Simulation summary

formula	space group	functional	result
Rh3 V1	P63/mmc, #194	DFT-r2SCAN	formation enthalpy -0.4 eV atom⁻¹
Rb2Ga2O(BO3)2	P21/c	DFT-r2SCAN	Rb 4p electron count per atom (filled states) 6.0; band center ε_4p − E_VBM of occupied Rb states -8.75 eV; Ga 4s electron count per atom (filled states) 0.5; band center ε_4s − E_VBM of occupied Ga states -5.97 eV; Ga 4p electron count per atom (filled states) 0.8; band center ε_4p − E_VBM of occupied Ga states -3.57 eV